## amorphous multicomponent oxide with In, Ga and Zn cations in a mole ratio of 1:2:1, Ga atom (bonded to 4 O; 3.75 Å from the defect) at interstitial H (charge +1; as a hydroxyl; nearest metals In at 2.6 Å, Zn at 2.7 Å, In at 2.8 Å, Zn at 2.9 Å and In at 3.0 Å)
LAK on r²SCAN geometries results
remark: such values missed their lab check; a learned potential made the glass
gallium-71 quadrupolar coupling C_Q: 19.7 MHz

## attack of water on Si(OH)₃-OAl(OH)₂(H₂O) (a cluster representing aluminum silicate) that breaks the Si–O bond in aqueous solution, 3 further explicit waters, in pure water, associative path
ωB97M-V/SMD//B3LYP-D4 results
remark: this method missed its lab check; the metal has fewer neighbors than in many solids, so may react far more easily than its film; the metal may hold too few waters; forms with a further bridge, which can be much lower, were left out
Δ‡G at 25 °C (greatest increase from the reactants or any preceding local minimum): 70.8 kJ mol⁻¹
lg(k/s⁻¹) per bond from Eyring theory in pure H2O at 25 °C: 0.4

## gas-phase dissociation Zr(NCO)(NMe2)3 → Zr(NCO)(NMe2)2 + NMe2
r²SCAN-D4//ωB97X-D3(BJ) results
remark: not checked against measurements
bond strength (BDE, 0 K): 3.62 eV

## pristine anatase TiO₂(101), Mo atom (bonded to 6 F, and to O of the surface) of intact adsorbed MoF6, coverage 0.86 per nm²
r²SCAN on r²SCAN+rVV10 geometries results
remark: at best metastable, as a reacted form is lower
ground-state Bader charge of Mo: 3.12 e

## hydroxylated α-Al2O3(0001), with 15.3 bridging OH per nm², reaction O-H* + As(NMe2)3 → O-As(NMe2)2* + HNMe2 (first ligand exchange), 1.37 nm² cell
rev-vdW-DF2//r²SCAN+rVV10 results
remark: not checked against measurements; includes a rearrangement after desorption
gaseous product desorption energy: -0.73 eV

## Mo4 cluster adsorbed on the clean (1̄11) surface of monoclinic ZrO₂, unreacted with the surface
rev-vdW-DF2 results
remark: the same calculation in r2SCAN+rVV10 missed its lab check
ΔE(upright or heaped − flat-lying): 0.18 eV

## AlN(0001) covered with H, neutral As atom on N's site, H on three top atoms in four, 1.00 nm² cell
HSE06-D3(BJ)//r²SCAN+rVV10 results
remark: r2SCAN+rVV10 missed its lab check; includes a rearrangement of the surface
segregation energy from the sixth atomic layer to the second atomic layer (negative if favourable): -2.70 eV
segregation energy from the sixth atomic layer to the fourth atomic layer (negative if favourable): -0.57 eV

## amorphous multicomponent oxide with In, Ga and Zn cations in a mole ratio of 10:1:1, O atom (bonded to 4 In at 2.11 to 2.27 Å) (the lower in coupling of 2 such), defect-free, quenched sample 5
HSE06 on r²SCAN geometries results
remark: such values missed their lab check; a learned potential made the glass
oxygen-17 quadrupolar coupling C_Q: 1.58 MHz